Compound & Symmetry & experiment & Functional & Result \\
\hline
BeWN$_{2}$ & No. 160 & - & r2SCANh & V/N 8.8 Å³/atom \\
AgAuCl$_{2}$ & No. 12 & - & r2SCAN+rVV10 & density 6.31 g/cm³; energy above the convex hull of competing phases 63 meV/atom; cohesive energy E$_{c}$ 2.85 eV atom⁻¹ \\
CaPbBr$_{4}$ & No. 12 & - & hybrid DFT (HSE06) & computed bandgap energy 3.96 eV \\
BiIn2Nd & P4/mmm, No. 123 & - & r2SCAN+rVV10 & density 8.84 g/cm³; energy above the convex hull of competing phases 40 meV/atom; total DOS at the Fermi energy 0.46 per eV per atom \\
Mn5Be2CN & Pmm2 & - & r2SCAN+rVV10 & V/N 11.4 Å³/atom \\
VO & No. 156 & VO (face-centred cubic, Fm-3m): formation enthalpy = -431.8 kJ/mol (298 K) & r2SCAN+U & E$_{form}$ -2.06 eV atom⁻¹ \\
Sr$_{2}$Zn$_{2}$Sb$_{3}$As & No. 107 & - & DFT-PBE & density 5.73 g/cm³; energy above the convex hull of competing phases 21 meV/atom; cohesive energy E$_{c}$ 2.66 eV atom⁻¹; total DOS at the Fermi energy 0.14 per eV per atom \\
Ta2Nb3Si3B & Cmcm & - & DFT-PBE & E$_{form}$ -0.69 eV atom⁻¹ \\
SbAs & No. 44 & - & r2SCAN+rVV10 & magnetic moment 0.00 Bohr magnetons per atom \\
LaYbO$_{2}$ & No. 166 & - & DFT-PBE & V/N 15.5 Å³/atom \\
Ta$_{5}$RuB$_{4}$ & No. 25 & - & DFT-PBE & E$_{form}$ -0.69 eV atom⁻¹ \\
KPdF$_{3}$ & No. 62 & - & DFT (r2SCAN) & magnetic moment 0.00 Bohr magnetons per atom \\